With HSE06, we obtain for the (010) surface of BaN3Cl (space group P21/m) (4.4 Å film) a surface energy of 0.21 J/m2.

With r2SCAN, we obtain for the (100) surface of NaCa3Bi2H (space group Immm) (4.6 Å film) a surface energy of 0.66 J/m2.